DFT results

- Ag2BeGeSe4 (I-42m): HSE06 mean electron mass 0.14 electron masses
- Sc<sub>2</sub>RuNi (Fm-3m): PBEsol volume 15.6 Å³ per atom